## clean Cu(100) surface, reaction HfCp(NMe2)3 → Hf(NMe2)3* + C5H5* (HfCp(NMe2)3 = (cyclopentadienyl)tris(dimethylamido)hafnium), 1.01 nm² periodic slab, gas held at 10 Pa
transition-state theory on rev-vdW-DF2//r2SCAN+rVV10 results
remark: this method missed its lab check on sticking probabilities; a higher saddle may lie on the way; with estimated vibrations
log10 kr (reverse reaction, kr in s⁻¹) at 250 °C: 0.3

## TiN(111) + 1 ML O (next-layer N sites) + 1/3 ML H (on O), reaction O-H* + MoO2(acac)2 → O-MoO2(acac)* + Hacac (MoO2(acac)2 = bis(acetylacetonato)dioxomolybdenum), 1.62 nm² periodic slab, gas held at 10 Pa
transition-state theory on optB88-vdW//r2SCAN+rVV10 results
remark: r2SCAN+rVV10 missed its lab check on sticking probabilities; a structure isn't fully relaxed; other bonds change too; the path was followed in a higher electronic state
log10 kr (reverse reaction, kr in s⁻¹) at 250 °C: 1.6
base-10 logarithm of the reactive sticking coefficient, 250 °C: -5.9

## clean Ru(0001) surface, reaction MoO2(acac)2 → C10H13MoO6* + H* (by C-H scission; MoO2(acac)2 = bis(acetylacetonato)dioxomolybdenum), 1.57 nm² periodic slab, gas held at 10 Pa
transition-state theory on rev-vdW-DF2//r2SCAN+rVV10 results
remark: this method missed its lab check on sticking probabilities; a structure isn't fully relaxed
log10 kr (reverse reaction, kr in s⁻¹) at 250 °C: 5.1
base-10 logarithm of the reactive sticking coefficient, 250 °C: 0.0

## wurtzite-structure (B4) CoO(0001) with 5.7 bridging OH per nm², standing in for the native oxide of cobalt, reaction [C4H9O3P]H* + HfCl4 → [C4H9O3P]HfCl3* + HCl at a full inhibitor layer of butylphosphonic acid (bound by BuPO3H2 → PC4H10O3* + H*; 2.8 per nm²), 1.40 nm² periodic slab, gas held at 10 Pa
transition-state theory on r2SCAN+rVV10 results
remark: not checked against measurements; a chelated product may be lower; from a constrained structure, not a true saddle; the rate leaves out the wait in a deeper state, so may be far too fast; the top is only an upper limit; the top may be a constrained point on the way into the layer; with estimated vibrations
log10 kr (reverse reaction, kr in s⁻¹) at 250 °C: 5.3

## non-crystalline HfO₂ with 6.7 surface OH groups per square nanometer, reaction MoOCl4 → MoOCl3* + Cl*, 1.19 nm² periodic slab, gas held at 10 Pa
transition-state theory on rev-vdW-DF2//r2SCAN+rVV10 results
remark: this method missed its lab check on sticking probabilities; a lower path may exist; a proton moves first, over the path's highest saddle; one patch of a glass that a learned potential made; other bonds change too
log10 kr (reverse reaction, kr in s⁻¹) at 250 °C: 5.6
base-10 logarithm of the reactive sticking coefficient, 250 °C: -3.0

## clean W(110) surface, reaction Hf(NMe2)4 → C8H23HfN4* + H* (by C-H scission; Hf(NMe2)4 = tetrakis(dimethylamido)hafnium) at a full inhibitor layer of pinacolborane (bound by HBpin → BC6H12O2* + ½ H2; 2.7 per nm²), less one molecule per cell,, 1.48 nm² periodic slab, gas held at 10 Pa
transition-state theory on r2SCAN+rVV10 results
remark: not checked against measurements; other bonds change too; with estimated vibrations
log10 kr (reverse reaction, kr in s⁻¹) at 250 °C: -1.1

## Si(110), with one H on each top Si atom, reaction Si-H* + RuO4 → Si-(RuO4·H)*, 1.25 nm² cell, gas at 10 Pa
transition-state theory on r2SCAN+rVV10 results
remark: this method missed its lab check on sticking probabilities; a lower path may exist; a lower, reacted state exists
log10 kr (reverse reaction, kr in s⁻¹) at 250 °C: -12.3
base-10 logarithm of the reactive sticking coefficient, 250 °C: -2.0

## clean Mo(110) surface, reaction C2F3O* + H2 → C2HF3O + H* at a full inhibitor layer of CF3COOH (bound by CF3COOH → C2OF3* + O* + ½ H2; 3.9 per nm²), 1.54 nm² periodic slab, gas held at 10 Pa
transition-state theory on optB88-vdW//r2SCAN+rVV10 results
remark: r2SCAN+rVV10 missed its lab check on layers' densities and losses; a lower path may exist
log10 kr (reverse reaction, kr in s⁻¹) at 250 °C: 6.4
base-10 logarithm of the reactive sticking coefficient, 250 °C: -9.4

## clean TiSi₂(001) with the C54 structure, reaction Ru(EtCp)(dmpd) → Ru(EtCp)* + dmpd* (Ru(EtCp)(dmpd) = (2,4-dimethylpentadienyl)(ethylcyclopentadienyl)ruthenium), 1.57 nm² periodic slab, gas held at 10 Pa
transition-state theory on optB88-vdW//r2SCAN+rVV10 results
remark: r2SCAN+rVV10 missed its lab check on sticking probabilities; a higher saddle may lie on the way; the saddle may be that of another motion; the slab has a lower form
log10 kr (reverse reaction, kr in s⁻¹) at 250 °C: 2.8
base-10 logarithm of the reactive sticking coefficient, 250 °C: 0.0

## amorphous Al2O3 with 7.2 OH per nm², reaction O-H* + MoCl5 → O-MoCl4* + HCl at a full inhibitor layer of FC6H4NH2 (bound by FC6H4NH2 + OH* → C6H5NF* + H2O; 3.6 per nm²), less one molecule per cell,, 1.11 nm² cell, gas at 10 Pa
transition-state theory on optB88-vdW//r2SCAN+rVV10 results
remark: not checked against measurements; one patch of a glass that a learned potential made; other bonds change too; the slab has a lower form; with estimated vibrations
log10 kr (reverse reaction, kr in s⁻¹) at 400 °C: 11.9

## amorphous MoO₃ slab with a surface OH density of 4.1 per nm², modeling the native oxide on molybdenum, reaction [C2H5O]* + MoO2Cl2 → Cl* + [C2H5O]MoO2Cl at a full inhibitor layer of ethanol (bound by EtOH + OH* → C2H5O* + H2O; 3.4 per nm²), less one molecule per cell,, 1.46 nm² periodic slab, gas held at 10 Pa
transition-state theory on HSE06-D3(BJ)//r2SCAN+rVV10 results
remark: not checked against measurements; from a constrained structure, not a true saddle; in the adsorbed product the ligand only bridges to the surface; one patch of a glass that a learned potential made; the constraint may raise the top; the products lie above the transition state; with estimated vibrations
log10 kr (reverse reaction, kr in s⁻¹) at 400 °C: 9.7

## uncovered cubic TaN(100) in a distorted form, reaction HfCp(OMe)3 → C8H13HfO3* + H* (by C-H scission, on the surface's metal atoms; HfCp(OMe)3 = (cyclopentadienyl)trimethoxohafnium), 1.54 nm² periodic slab, gas held at 10 Pa
transition-state theory on r2SCAN+rVV10 results
remark: this method missed its lab check on sticking probabilities; a structure isn't fully relaxed; its electronic state is in doubt; the ideal slab's distortion is peculiar to this cell; with estimated vibrations
log10 kr (reverse reaction, kr in s⁻¹) at 250 °C: -1.1

## bare CoSi₂(111) with the surface stacking sequence Si/Co/Si, reaction C4H9S* → C4H9* + S* at a full inhibitor layer of butanethiol (bound by BuSH → C4H9S* + H*; 3.6 per nm²), 1.10 nm² supercell
transition-state theory on r2SCAN+rVV10 results
remark: this method missed its lab check on layers' densities and losses; the products may lie far above their lowest places; with estimated vibrations
log10 kr (reverse reaction, kr in s⁻¹) at 250 °C: -9.0

## amorphous Si₃N₄ film surface with NH₂ and NH site densities of 4.3 and 4.3 nm⁻², respectively, reaction [C2H5S2]* + Ru(tmm)(CO)3 → [C2H5S2]Ru(tmm)(CO)2* + CO (Ru(tmm)(CO)3 = tricarbonyl(trimethylenemethane)ruthenium) at a full inhibitor layer of 1,2-ethanedithiol (bound by ethanedithiol + NH2* → C2H5S2* + NH3; 3.4 per nm²), less one molecule per cell,, 1.16 nm² periodic slab, gas held at 10 Pa
transition-state theory on optB88-vdW//r2SCAN+rVV10 results
remark: not checked against measurements; an unconfirmed saddle; its edge-sharing tetrahedra may be unusually reactive; one patch of a glass that a learned potential made; the reference layer relaxed to a lower form; the slab has a lower form; with estimated vibrations
log10 kr (reverse reaction, kr in s⁻¹) at 250 °C: 5.0
base-10 logarithm of the reactive sticking coefficient, 250 °C: -14.0

## hydroxylated monoclinic ZrO2(-111), with 4.5 bridging OH per nm², carrying the product of Ru(C6H6)(chd) → Ru(C6H6)* + chd, reaction Ru(C6H6)* + H2 → RuH(C6H6·H)*, 1.33 nm² periodic slab, gas held at 10 Pa
transition-state theory on optB88-vdW//r2SCAN+rVV10 results
remark: not checked against measurements; a lower path may exist; the path runs on past a lower product; with estimated vibrations
log10 kr (reverse reaction, kr in s⁻¹) at 250 °C: 11.0